Simulation summary

1. Sr2Au4GaAl3 (P-4m2): r2SCAN nearest neighbours (Au–Al) 2.58 Å, nearest neighbours (Au–Ga) 2.64 Å, nearest neighbours (Sr–Au) 3.41 Å
2. juangodoyite Na2Cu(CO3)2 (P21/c): r2SCAN+U nearest neighbours (C–O) 1.26 Å, nearest neighbours (Cu–O) 1.93 Å, nearest neighbours (Na–O) 2.33 Å
3. Mn2O3F (C2): r2SCAN+U nearest neighbours (Mn–O) 1.86 Å, nearest neighbours (Mn–F) 1.96 Å
4. Cs2KNpCl6 (R-3m): r2SCAN+U nearest neighbours (Np–Cl) 2.73 Å, nearest neighbours (K–Cl) 2.98 Å, nearest neighbours (Cs–Cl) 3.82 Å
5. V6IrPt (Pm-3): r2SCAN nearest neighbours (V–V) 2.37 Å, nearest neighbours (V–Ir) 2.66 Å, nearest neighbours (V–Pt) 2.67 Å
6. Sr2NiIr3Ge4 (P-4m2): r2SCAN nearest neighbours (Ir–Ge) 2.48 Å, nearest neighbours (Ni–Ge) 2.48 Å, nearest neighbours (Sr–Ir) 3.28 Å
7. Cr2V4S9 (C2/c): r2SCAN nearest neighbours (V–S) 2.36 Å, nearest neighbours (Cr–S) 2.37 Å
8. RbNa2SbO4 (I-42m): r2SCAN nearest neighbours (Sb–O) 1.89 Å, nearest neighbours (Na–O) 2.33 Å, nearest neighbours (Rb–O) 2.87 Å
9. Sc7Ru3 (C2/m): r2SCAN nearest neighbours (Sc–Ru) 2.59 Å
10. Ni3Co3S8 (R-3m): r2SCAN nearest neighbours (Ni–S) 2.16 Å, nearest neighbours (Co–S) 2.24 Å
11. Ba4P2S (Fd-3m): r2SCAN+rVV10 nearest neighbours (Ba–S) 3.12 Å, nearest neighbours (Ba–P) 3.19 Å
12. C10H12Se4 (P21/c): r2SCAN+rVV10 nearest neighbours (C–H) 1.09 Å, nearest neighbours (C–C) 1.22 Å, nearest neighbours (C–Se) 1.81 Å
13. C10H16N6O4S (P-1): r2SCAN+rVV10 nearest neighbours (H–O) 0.97 Å, nearest neighbours (H–N) 1.01 Å, nearest neighbours (C–H) 1.08 Å, nearest neighbours (C–N) 1.32 Å, nearest neighbours (C–C) 1.39 Å, nearest neighbours (O–S) 1.46 Å
14. CaCuSi (Imm2): r2SCAN nearest neighbours (Cu–Si) 2.46 Å, nearest neighbours (Ca–Cu) 2.93 Å, nearest neighbours (Ca–Si) 2.95 Å
15. C28H22Cl2N4O8Re2 (P-1): r2SCAN+rVV10 nearest neighbours (H–C) 1.08 Å, nearest neighbours (C–O) 1.15 Å, nearest neighbours (N–C) 1.29 Å, nearest neighbours (Re–C) 1.90 Å, nearest neighbours (Re–Cl) 2.50 Å
16. AuSbF6 (P-1): r2SCAN nearest neighbours (Sb–F) 1.88 Å, nearest neighbours (Au–F) 2.10 Å